the gas-phase reaction Si(NMe2)3(OEt) → Si(NMe2)3(OH) + C2H4 was studied in transition-state theory on r²SCAN-D4//PBE0-D3(BJ) (remark: not checked against measurements), where its log10 of the high-pressure-limit unimolecular rate constant k∞ in s⁻¹ at 200 °C equals -14.2, its log10 of the high-pressure-limit unimolecular rate constant k∞ in s⁻¹ at 300 °C equals -9.3 and its log10 of the high-pressure-limit unimolecular rate constant k∞ in s⁻¹ at 400 °C equals -5.9.
Within PBE0-D3(BJ)//ωB97X-D3(BJ), gaseous NbF5(PH3) (name: pentafluoro(phosphine)niobium) (remark: not checked against measurements; DFT may falsely share the charge between the ion's pieces) is found to have an adiabatic ionisation energy (cation relaxes to weakly associated fragments) of 9.61 eV.
ZrO2 in the tetragonal P42/nmc structure with Y replacing 6.25% of the cations, charge-balanced by vacancies on 1.56% of the O sites (in-plane cell vectors of the polar phase's (111) plane scaled by +3% biaxial strain, own orientation of lowest energy, one special quasi-random Zr30Y2O63 cell) was studied in DFT (LDA) (remark: the same calculation in r2SCAN+rVV10 missed its lab check; the tetragonal cell is distorted, and is tetragonal only on average), where its energy difference with respect to the film in the monoclinic phase equals 8.7 meV per formula unit.
Sc on Zn's site in wurtzite ZnO in P63mc (charge +1, no free-carrier scattering, 1e20 defects/cm³) was studied in PBEsol (partly with r²SCAN force constants) + T-matrix and Boltzmann transport (remark: the same calculation in r2SCAN missed its lab check on dopants that give free carriers; the defect's scattering is probably a little low; the longest shear waves are probably too slow), where its mean phonon-defect scattering rate τ⁻¹ at 0.5 THz from the force-constant perturbation VK alone equals 0.036 ns⁻¹ and its mean phonon-defect scattering rate τ⁻¹ at 1 THz from the force-constant perturbation VK alone equals 0.37 ns⁻¹.